Calculated properties

orthorhombic Al3AgAs2S2 in Pmc2_1, No. 26, carriers: holes / HSE06 with spin-orbit coupling where it matters, at 300 K / m*_DOS,h (HSE06): 0.89 m0
orthorhombic magnesium beryllium telluride (MgBeTe2) in Pna2_1, No. 33, carriers: holes / HSE06 with spin-orbit coupling where it matters, at 300 K / m*_DOS,h (HSE06): 0.60 m0
orthorhombic ordered CuAlTe1.5Se0.5 in P222_1, No. 17 / HSE06 with spin-orbit coupling where it matters, at 300 K / m*_DOS,h (HSE06): 0.54 m0
orthorhombic CdSiN2 in Pna2_1, No. 33, carriers: holes / HSE06 with spin-orbit coupling where it matters, at 300 K / m*_DOS,h (HSE06): 2.05 m0
orthorhombic thulium gold sulfide (TmAuS2) in Pnma, No. 62 / HSE06 with spin-orbit coupling where it matters, at 300 K (remark: without spin-orbit coupling) / m*_DOS,h (HSE06): 2.69 m0
monoclinic Al2CaSr2As2P2 in C2/c, No. 15, carriers: holes / HSE06 with spin-orbit coupling where it matters, at 300 K / m*_DOS,h (HSE06): 0.49 m0
cubic ordered In0.25Al0.75P in P-43m, No. 215 / HSE06 with spin-orbit coupling where it matters, at 300 K / m*_DOS,h (HSE06): 1.55 m0
stannite HgCu2GeS4 / HSE06 with spin-orbit coupling where it matters, at 300 K / m*_DOS,h (HSE06): 0.82 m0
CuHg2AlTe4 in Pmn21 / HSE06 with spin-orbit coupling where it matters, at 300 K / m*_DOS,h (HSE06): 0.37 m0
galena (PbS) / HSE06 with spin-orbit coupling where it matters, at 300 K / m*_DOS,h (HSE06): 0.24 m0
monoclinic zinc aluminum telluride (Zn2Al2Te5) in C2, No. 5, carriers: holes / HSE06 with spin-orbit coupling where it matters, at 300 K / m*_DOS,h (HSE06): 0.48 m0
AgZnBeAlTe4 in P222 / HSE06 with spin-orbit coupling where it matters, at 300 K / m*_DOS,h (HSE06): 0.35 m0
defect chalcopyrite Al2CdTe4 / HSE06 with spin-orbit coupling where it matters, at 300 K / m*_DOS,h (HSE06): 0.58 m0
rhombohedral MgSrSbBr in R-3m, No. 166 / HSE06 with spin-orbit coupling where it matters, at 300 K / m*_DOS,h (HSE06): 0.81 m0
Ag2ZnBe3Al2Te8 in P-4 / HSE06 with spin-orbit coupling where it matters, at 300 K / m*_DOS,h (HSE06): 0.69 m0
Mg3SeS2 in Immm / HSE06 with spin-orbit coupling where it matters, at 300 K / m*_DOS,h (HSE06): 1.82 m0